NaAlO$_2$ (sodium metaaluminate) (Pnma, #62)
functional: DD-RSH-CAM
calculated band gap: 8.1 eV

SbSBr (antimony sulfide bromide) (Pnma, #62), (101) slab
functional: r²SCAN+rVV10
ionization energy: 6.3 eV